Within HSE06 hybrid DFT, GaIn2N3 in Pm, No. 6 is found to have a formation energy per atom of -0.08 eV atom⁻¹.
Within HSE06 hybrid DFT, InGaAsBi in P3m1 (on the lattice of InGaPBi) is found to have a theoretical Eg of 0.00 eV.